C17H18OS2 (Iba2) | r2SCAN+rVV10 | field gradient Vzz (O): -17.3 ×10²¹ V/m² | field gradient's asymmetry (O): 0.27 | quadrupole coupling size (O): 10.7 MHz | highest NQR line (O): 3.16 MHz | field gradient Vzz (S): -26.5 ×10²¹ V/m² | field gradient's asymmetry (S): 0.60